- amorphous InGaZnO4 of low density (4.75 g/cm³), In atom (neighbours O at 2.05, 2.11, 2.13, 2.14 and 2.23 Å; nearest metal Zn at 2.94 Å; 4.37 Å from the defect) at an O vacancy holding one H (charge 0; as H on metal; the missing O was bonded to 2 In, 1 Ga and 1 Zn; nearest metals In at 1.9 Å, In at 2.5 Å, Zn at 2.6 Å, Ga at 2.9 Å and Zn at 3.4 Å): LAK on r2SCAN geometries (remark: not checked against measurements; a learned potential made the glass; it may ionize in a larger cell; the isotropic part lacks core polarization; this form is never the stable one in HSE06) ¹¹⁵In isotropic hyperfine coupling constant 114 MHz, ¹¹⁵In hyperfine interaction along the principal axis of weakest coupling 113 MHz, principal value of A(¹¹⁵In) with the second-largest magnitude 114 MHz, principal hyperfine parameter Aii of ¹¹⁵In (largest in magnitude) 115 MHz